Calculated properties

## monoclinic Sn2Hf5Te2S10 (C2/m)
HSE06 hybrid DFT results
calculated bandgap energy: 0.9 eV

## ZnSO4 (I-4)
DD-RSH-CAM with spin-orbit coupling results
calculated bandgap energy: 10.1 eV

## monoclinic lanthanum sulfide bromide (P2_1/c)
HSE06 hybrid DFT results
calculated bandgap energy: 3.7 eV

## rhombohedral InRhB2O6 (R-3), start: r²SCAN
GW (G0W0 from r2SCAN) results
calculated bandgap energy: 4.2 eV

## orthorhombic CaBaSi (Pnma)
HSE06 hybrid DFT results
calculated bandgap energy: 0.7 eV

## orthorhombic PaAcO4 (Pmmn)
HSE06 hybrid DFT results
calculated bandgap energy: 4.5 eV

## S4I (P21)
r2SCAN+D4 results
calculated bandgap energy: 1.9 eV

## trigonal magnesium hexafluorosilicate (P312)
GW (G0W0 from r2SCAN) results
calculated bandgap energy: 13.6 eV

## CdZn(OH)4 (Cc)
HSE06 hybrid DFT results
calculated bandgap energy: 3.8 eV

## rhombohedral Bi3LiO6 (R-3)
HSE06 hybrid DFT results
calculated bandgap energy: 3.1 eV

## rhombohedral AlCuP2Se6 (R3)
r2SCAN+rVV10 results
calculated bandgap energy: 1.7 eV

## AgIn3As2Te2 (P-4m2)
HSE06 hybrid DFT results
calculated bandgap energy: 0.4 eV

## LiBF4 (Cc)
DD-r2SCANH results
calculated bandgap energy: 15.9 eV

## β-Ca2SiO4 (P21/c)
GW (G0W0 from r2SCAN) results
calculated bandgap energy: 7.8 eV

## tetragonal AlCuGe2As4 (I-42m)
HSE06 hybrid DFT results
calculated bandgap energy: 0.0 eV

## orthorhombic PdRbSb (Cmcm)
r2SCAN+rVV10 results
calculated bandgap energy: 0.1 eV

## hexagonal InEuBS3 (P-6)
r2SCAN+rVV10 results
calculated bandgap energy: 0.1 eV

## rhombohedral ordered Ba0.5Ca0.5Se (R-3m)
HSE06 hybrid DFT results
calculated bandgap energy: 2.7 eV

## tetragonal Ba122 (I4/mmm)
HSE06 hybrid DFT results
calculated bandgap energy: 0.3 eV
expt.: BaFe2As2 (phase not stated): band gap = 0 eV (a metal, no gap)

## hexagonal Ni2La2Br (P-6m2)
DFT (PBE) results
calculated bandgap energy: 0.0 eV

## LiZn2BO4 (Pmn21)
HSE06 hybrid DFT results
calculated bandgap energy: 4.9 eV

## trigonal Al3CaGeS5 (P-3m1)
HSE06 hybrid DFT results
calculated bandgap energy: 1.1 eV

## hexagonal Zn3RhRuSr (P6/mmm)
r2SCAN meta-GGA results
calculated bandgap energy: 0.0 eV

## hexagonal ZnNi3Mg6 (P6_3/mmc), non-spin-polarized
r2SCAN meta-GGA results
calculated bandgap energy: 0.0 eV